First-principles data

r2SCAN+rVV10 run on B2 MnRh finished: electronic density of states near the Fermi level (within about 0.2 eV) = 0.823 states/eV per atom, avg. Fermi velocity v_F = 3.999 10⁵ m/s, spin polarization around the Fermi energy = 70.89 %, maximum local spin moment = 3.693 μB; vs experimental value: MnRh (tetragonal CuAu (L1_0) type, P4/mmm): ordered moment 2.3 μB (for Mn, 77 K, neutron diffraction)
GGA-PBEsol run on TaWSi2As2 (#99) finished: volume per atom = 15 Å³/atom
HSE run on ScRhGa (P-6m2) finished: min. optical phonon freq. at Γ (imag. as negative) = 94.88 cm⁻¹
DFT-LDA run on ZnGa2GeO6 (#164) finished: volume per atom = 11 Å³/atom
HSE run on BaHfV2O8 (P-3m1), +1% biaxial strain in the (10-10) plane finished: theoretical smallest valence-to-conduction band gap at the same k-point = 4.554 eV
WC run on ZnTi2Mo (P4/mmm) finished: formation energy from the elements = -0.2 eV/atom
WC run on La2LiZnSi2 (#187), on the lattice of La2CuZnSi2 finished: electronic density of states near the Fermi level (within about 0.2 eV) = 0.761 states/eV per atom
HSE run on SrAl4O7 (#15), +1% biaxial strain in the (001) plane finished: theoretical energy band gap = 5.4 eV; vs experimental value: SrAl4O7 (C2/c): optical gap 5.11 eV (powder, doped with 15% Dy3+, combustion synthesis, UV absorption)
MS2 run on NaSnAs (#156) finished: volume per atom = 27 Å³/atom
HSE run on Sc6AlGaSi4 (#12), -1.6% biaxial strain in the (001) plane finished: electronic density of states near the Fermi level (within about 0.4 eV) = 0.394 states/eV per atom, total energy per atom referenced to zero strain = 8.058 meV atom⁻¹, avg. in-plane stress (+ = tension) = -4.503 GPa
HSE run on MgCN2 (#194) finished: theoretical energy band gap = 4.9 eV
DFT-LDA run on SrPb4S5 (Immm) finished: harmonic mean of the directional hole effective masses = 0.175 m_0
DFT-LDA run on LiYPdPb (F-43m) finished: volume per atom = 18 Å³/atom
DFT-LDA run on TaSb4 (C2/c), on the lattice of VSb4 finished: electronic density of states near the Fermi level (within about 0.2 eV) = 0.451 states/eV per atom
AM05 run on B3AlSb3As (#38), at 1.5 GPa finished: volume per atom = 19 Å³/atom
vdW-DF3-opt2 run on Ca2Pt3Cu (#166) finished: volume per atom = 18 Å³/atom
MACE-MPA-0 (machine-learned potential) run on TiVC (P4/nmm) finished: bulk modulus = 238 GPa
DFT-LDA run on Cd2HgZn3O6 (#156) finished: volume per atom = 14 Å³/atom
HSE12s run on Mg4RhNi (I422) finished: min. optical phonon freq. at Γ (imag. as negative) = 99.88 cm⁻¹
HSE run on In2TaNbO8 (#3) finished: theoretical energy band gap = 5.0 eV
HSE run on Cu2AlBSe4 (#82), -1.5% uniaxial strain along [001] (remark: without LO-TO splitting) finished: highest Γ-point phonon frequency = 572 cm⁻¹
r²SCAN run on Ba2Zn2AsSbF2 (P4mm), -0.5% uniaxial strain along [100] finished: volume per atom = 23 Å³/atom
SG4 run on Al2GeS (#122) finished: theoretical smallest valence-to-conduction band gap at the same k-point = 1.359 eV
GGA-PBEsol run on BaZnOTe (#156) finished: orientationally averaged refractive index in the long-wavelength limit = 2.545